DFT results

formula  symmetry  system  theory  result
AlSi3C4  P-43m  (110) surface  DFT-r2SCAN  surface energy 2.50 J/m2
Pa2As3Se  P4/nmm  -  DFT-r2SCAN  formation energy -1.19 eV/atom